Simulation summary

According to r2SCAN+rVV10, polar orthorhombic (Pca21) HfO2 with Ti on 6.25% of the cation sites ((001) film at +1% biaxial strain, one quasi-random Hf30Ti2O64 cell) has an effective CN of Ti of 5.6, an average first-shell bond length of Ti of 2.003 angstrom, an effective CN of Hf of 6.7, an average first-shell bond length of Hf of 2.135 angstrom, an effective CN of O of 3.3 and an average first-shell bond length of O of 2.125 angstrom.

According to ωB97M-V without VV10//ωB97X-D3(BJ), gaseous LaCl2(NEtMe) (name: dichloro(ethylmethylamido)lanthanum) (remark: not checked against measurements) has a static isotropic electronic polarizability α_iso of 18.1 Å^3.

According to ωB97M-V//ωB97X-D3(BJ), the reactant complex (RC) for the ligand-exchange reaction ScCl3 + AlH(CH3)2 → ScHCl2 + Al(CH3)2Cl in the gas phase (spin multiplicity 1) (remark: not checked against measurements) has an enthalpy change from the free reactants at 298 K of -137.7 kJ mol⁻¹.

At the GGA-PBEsol level, m-HfO2 (P21/c) (epitaxially strained to the (001) plane of the polar phase at +2% biaxial strain, in its own lowest-energy orientation) (remark: not checked against measurements) shows a mean static relative permittivity at constant strain of 18.2, an ε_zz(0) at fixed strain, z along the film normal, long and twofold axes perpendicular to z of 20.9, an orientationally averaged ε_∞ of 4.93, a smallest principal static relative permittivity, strain-clamped of 15.2, an intermediate principal value of the clamped static dielectric tensor of 18.3 and a maximum principal value of the clamped static dielectric tensor (constant strain) of 21.0.

At the CCSD(T)//ωB97X-D3(BJ) level, the gas-phase dissociative electron attachment e⁻ + SiMe2(iBu) → SiMe2 + iBu⁻ (remark: not checked against measurements) shows a thermochemical onset at 0 K of 2.45 eV.

According to HSE06 on r2SCAN geometries, an O atom (bonded to 1 Ga and 3 Zn; 3.36 Å from the defect) at interstitial H (charge -1; as H on metal; nearest metals Zn at 1.7 Å, Zn at 1.8 Å, Zn at 2.2 Å, Zn at 2.7 Å and Zn at 2.9 Å) in amorphous multicomponent oxide with In, Ga and Zn cations in a mole ratio of 1:1:4 (remark: such values missed their lab check; a learned potential made the glass; usually not the lowest form at this charge) has a ¹⁷O NMR quadrupolar coupling parameter C_Q of 2.86 MHz.

According to r2SCAN+rVV10, a surface Al atom (bonded to 6 Ru and 3 Al, and to F of the adsorbate; level with the adsorbate-free surface's top heavy atom) beside reacted CF2 (split into CF (on Ru) and F (on Al)) on clean RuAl(110) (at a coverage of 1.00/nm²) (remark: other products may be lower) has a smallest bonded Al–Ru distance of 2.55 angstrom, a max. Al-Ru bond distance of 2.70 angstrom, a shortest Al-Al bond distance of 2.92 angstrom, an upper end of the Al–Al bond-length range of 2.96 angstrom and an aluminum–fluorine bond distance to the adsorbate of 1.76 angstrom.

According to r²SCAN, Al_Ga-H complex near the a-HfO2/a-InGa3Zn2O8 interface (depth in a-InGa3Zn2O8 = 3.0 Å, relative to interface 1) (remark: one site in one model; shallow levels aren't counted) has a stable charge state across the a-InGa3Zn2O8 band gap of 1 e.